Compound; Space group; Method; Maximum local spin moment [Bohr magnetons]
monoclinic NiSiO3; #15; r2SCAN+rVV10; 1.721